DFT results

Q: What does non-SCC DFTB (tight binding) give for the SiC (0 1 0) surface (Amm2, No. 38) (9.4 Å slab)?
A: The surface energy is 2.1 J/m2.
Measurements on SiC (hexagonal, P63mc) find a mean surface energy of 3 J/m².

Task: estimate the HSE06 result for the Li2Ba2ZrS5 (0 1 0) surface (C2/m, No. 12) (8.0 Å slab).
Answer: surface energy 0.5 J/m2

Q: What does LDA give for the Cu2HgGeSSe3 (0 1 0) surface (Cm, No. 8) (16.1 Å slab) (remark: doubtful: it includes the strain energy of another functional's geometry)?
A: The surface energy is 0.7 J/m2.

Q: What does r2SCAN give for the TiNbCN (1 1 0) surface (I4_1md, No. 109) (4.6 Å slab)?
A: The surface energy is 3.2 J/m2.

Task: estimate the WC result for the Y2NiP (1 1 0) surface (Amm2, No. 38) (8.3 Å slab) (remark: doubtful: it includes the strain energy of another functional's geometry).
Answer: surface energy 1.2 J/m2

Task: estimate the r2SCAN result for the half-Heusler HoNiBi (1 1 0) surface (4.5 Å slab).
Answer: surface energy 0.8 J/m2

Q: What does HSE06 give for the LaZn2As2 (10-11) surface (P-3m1, No. 164) (9.7 Å slab) (remark: doubtful: it includes the strain energy of another functional's geometry)?
A: The surface energy is 0.5 J/m2.

Q: What does PET-MAD-S 1.6 (machine-learned potential) give for the SrCuAs (11-20) surface (P6_3/mmc, No. 194) (4.2 Å slab)?
A: The surface energy is 0.9 J/m2.

Task: estimate the PET-OMat-S (machine-learned potential) result for the (001) surface of CoSe2 (Fd-3m) (4.8 Å film).
Answer: surface energy 0.2 J/m2

Task: estimate the OFR2 result for the (100) surface of PdAu3In2 (C2/m) (12.0 Å film) (remark: doubtful: it includes the strain energy of another functional's geometry).
Answer: surface energy 1.0 J/m2

Task: estimate the r2SCAN result for the Cs3AgF4 (1 0 0) surface (Immm, No. 71) (4.0 Å slab).
Answer: surface energy 0.2 J/m2

Task: estimate the PBEsol result for the Ta4Nb4Mo (1 1 0) surface (I4/mmm, No. 139) (13.8 Å slab).
Answer: surface energy 2.4 J/m2

Q: What does HSE06 give for the K2MgGeS4 (1 0 0) surface (C2, No. 5) (7.1 Å slab)?
A: The surface energy is 0.1 J/m2.

Q: What does PET-OMAD-S (machine-learned potential) give for the Y2Te3 (0 0 1) surface (Fddd, No. 70) (12.9 Å slab)?
A: The surface energy is 0.4 J/m2.

Task: estimate the MACE-MPA-0 (machine-learned potential) result for the CdHg2SeTe2 (1 0 0) surface (Imm2, No. 44) (4.5 Å slab).
Answer: surface energy 0.1 J/m2

Task: estimate the PET-OMAD-S (machine-learned potential) result for the Y3Ag2In (1 0 1) surface (P4/mmm, No. 123) (13.7 Å slab).
Answer: surface energy 1.2 J/m2